DFT results

At the HISS level, the neutral point defect Co_{Mn} in Ti2MnIr2CoAl2 [P-4m2, tetragonal] (32-atom cell) shows a density of states within about 0.4 eV of the Fermi level of 0.144 states/eV per atom, a spin polarisation near the Fermi level of 94.35 %, a net spin moment of the cell of 8 μB and a largest spin moment on one atom of 4.113 μB.
According to HSE, the neutral point defect V_{Pt} in Mg3Pt2PdGa3 [P31m, trigonal] (27-atom cell) has a density of states within about 0.4 eV of the Fermi level of 0.277 states/eV per atom.
According to SCAN, the neutral point defect Sn_{i} in Sn2S3Te [P3m1, trigonal] (24-atom cell) has a density of states within about 0.4 eV of the Fermi level of 0.305 states/eV per atom.
According to r²SCAN, Fe6Ga2N [P4/mmm, tetragonal] has a density of states within about 0.4 eV of the Fermi level of 0.569 states/eV per atom, a spin polarisation near the Fermi level of -48.68 % and a largest spin moment on one atom of 2.755 μB.
According to HISS+SOC, a neutral Si vacancy (site 1 of 8) in TiV2WSi8 [P2] (36-atom cell) has a density of states within about 0.4 eV of the Fermi level of 0.257 states/eV per atom.
According to GGA-PBEsol, Nb6Fe7 [R-3m, rhombohedral] has a density of states within about 0.4 eV of the Fermi level of 1.190 states/eV per atom, a spin polarisation near the Fermi level of -6.96 % and a largest spin moment on one atom of 1.270 μB.
At the vdW-DF2 level, V2MoRu [P4/mmm, tetragonal] shows a density of states within about 0.4 eV of the Fermi level of 0.749 states/eV per atom.
According to HSE, the point defect Si_{P} (site 1 of 3) in In8P3Sb5 [P4mm, tetragonal] (1 in 6) has a density of states within about 0.4 eV of the Fermi level of 0.345 states/eV per atom.
According to r²SCAN, the point defect Ni_{Co} in SrVCoP2 [I-4m2, tetragonal] (1 in 5) has a density of states within about 0.4 eV of the Fermi level of 0.535 states/eV per atom, a spin polarisation near the Fermi level of -0.82 %, a net spin moment of the cell of 10.35 μB and a largest spin moment on one atom of 1.300 μB.
According to vdW-DF2, Ni substituting for Ru (next to 2 Mo, 5 Ru, 2 Ta and 4 W) in Ta2W2MoRu5 [P2/m] (1 in 15) has a density of states within about 0.4 eV of the Fermi level of 0.699 states/eV per atom.
According to r2SCAN+rVV10, the neutral point defect Ga_{Co} in Zr4CoGa [P4/mcc, tetragonal] (24-atom cell) has a density of states within about 0.4 eV of the Fermi level of 1.137 states/eV per atom.
According to GGA-PBEsol, Zr2AuAl2 [C2/m, monoclinic] has a density of states within about 0.4 eV of the Fermi level of 0.626 states/eV per atom, a shear modulus (Hill average) of 58.72 GPa, a Young's modulus (Hill average) of 152.7 GPa and a Poisson's ratio (Hill average) of 0.300.